Computed values

| crystal | space group | case | method | remark | result | experiment |
|---|---|---|---|---|---|---|
| YB6 | Pm-3m, #221 | - | DFT-r2SCAN | - | average volume per atom 9.8 Å3/atom | - |
| PtZr3B3 | P2/m, #10 | - | DFT-r2SCAN | - | net magnetization 0.00 μB per atom | - |
| ZnRb5GeBr3 | Cmcm, #63 | - | DFT-r2SCAN | - | D_calc 3.34 g/cm³; energy above the convex hull of competing phases 66 meV per atom; cohesive energy Ec 2.51 eV/atom | - |
| Sc2CaO4 | Pmmn, #59 | - | DFT-HSE06 | - | calculated Eg^dir 5.34 eV | - |
| Bi2O3 | Ama2, #40 | - | HSE06 with spin-orbit coupling | - | calculated band gap 3.76 eV | Bi2O3 (phase not stated): band gap 2.8 eV (n-type) |
| Cu2PF | P6/mmm, #191 | - | r2SCAN+rVV10 | - | D_calc 4.39 g/cm³; energy above the convex hull of competing phases 274 meV per atom; cohesive energy Ec 3.82 eV/atom; electronic DOS g(EF) 0.17 per eV per atom | - |
| Ti10RhSb5 | I422 | - | DFT-r2SCAN | - | enthalpy of formation -0.60 eV/atom | - |
| SnIn2Ti | Pbam, #55 | - | DFT-r2SCAN | - | largest local moment 0.80 μ_B; Js 0.00 T; absolute DOS spin polarization at EF 0.00 %; magnetic energy difference ΔE = E_other − EFM (lowest-energy other order) -14 meV per magnetic atom | - |
| Ta2InN2 | P-3m1, #164 | - | DFT-r2SCAN | - | average volume per atom 13.5 Å3/atom | - |
| CuMnP | Pnma, #62 | - | DFT-r2SCAN | - | D_calc 6.15 g/cm³; cohesive energy Ec 3.88 eV/atom | - |
| AlPO4 | C2/m, #12 | - | DFT-r2SCAN | - | D_calc 3.48 g/cm³; energy above the convex hull of competing phases 81 meV per atom; cohesive energy Ec 5.84 eV/atom | AlPO4 (berlinite (α-quartz type), P3121): density 2.618 g/cm³ (298 K, X-ray diffraction) |
| MoV2Ti3B12 | P6/mmm, #191 | - | DFT-r2SCAN | - | net magnetization 0.00 μB per atom | - |
| Al3Si4Sb3 | Pc, #7 | - | r2SCAN+rVV10 | - | D_calc 3.58 g/cm³; energy above the convex hull of competing phases 51 meV per atom; cohesive energy Ec 3.98 eV/atom | - |
| Cu2TiO5 | P1 | - | DFT-r2SCAN | - | largest local moment 0.59 μ_B; Js 0.00 T; absolute DOS spin polarization at EF 0.00 % | - |
| HfIn2O5 | Cmcm, #63 | - | DFT-r2SCAN | - | D_calc 7.09 g/cm³; energy above the convex hull of competing phases 75 meV per atom; cohesive energy Ec 5.68 eV/atom | - |
| Au5Fe2As3 | P2_1/c, #14 | - | r2SCAN+rVV10 | - | enthalpy of formation 0.00 eV/atom | - |
| Sr2TiVN4 | P4mm | (115) surface | DFT-r2SCAN | may be polar | specific surface energy 1.16 J/m^2 | - |
| ZrSi2N4 | Cc, #9 | - | DFT-r2SCAN | - | D_calc 3.96 g/cm³; energy above the convex hull of competing phases 95 meV per atom; cohesive energy Ec 6.24 eV/atom | - |
| Sn2PO4F | P4/nmm, #129 | - | r2SCAN+rVV10 | - | D_calc 4.52 g/cm³; energy above the convex hull of competing phases 234 meV per atom; cohesive energy Ec 4.72 eV/atom | - |
| B2O3 | R3, #146 | - | r2SCAN+rVV10 | - | net magnetization 0.00 μB per atom | - |
| Zn2Ni2CoP2S2 | P1, #1 | - | r2SCAN+rVV10 | the magnetic order is undecided | largest local moment 0.92 μ_B; Js 0.01 T; absolute DOS spin polarization at EF 5 %; magnetic energy difference ΔE = E_other − EFM (lowest-energy other order) -1 meV per magnetic atom | - |
| Sc2NiSe5 | P1, #1 | - | r2SCAN+rVV10 | - | net magnetization 0.00 μB per atom | - |
| InAuZn2O4(10-14) surface | R-3m, #166 | - | DFT-r2SCAN | - | ionisation energy 4.89 eV | - |
| TaZrN3 | Cm, #8 | - | DFT-r2SCAN | - | D_calc 9.02 g/cm³; energy above the convex hull of competing phases 47 meV per atom; cohesive energy Ec 7.08 eV/atom | - |